| Compound | Space group | Case | Method | Result |
|---|---|---|---|---|
| CClAs | I4mm | - | MACE-MPA-0+D3(BJ) (machine-learned potential) | volume 36.8 Å³/atom |
| Pb₂CdSeTe₂ | I4/mmm, no. 139 | - | HSE | computed smallest direct gap 1.415 eV |
| Co4ZnSi3 | R3 | -1.6% biaxial strain in the (0001) plane | r²SCAN | density of states within about 0.2 eV of the Fermi level 0.233 states/eV per atom; spin polarisation near the Fermi level -22.87 %; largest spin moment on one atom 0.667 μB; mean in-plane stress, positive in tension -7.274 GPa |
| ZrSn3S7Te | P3m1 | - | optB88-vdW | computed band gap 0.00 eV |